Computed values

compound  symmetry  theory  remark  alloy formation enthalpy from the P-62m parent compounds BaBrI and PbBrI [meV per atom]
Ba2PbBr3I3  P-62m  r2SCAN  doubtful: the cell and its end members may not have kept one structure  11.30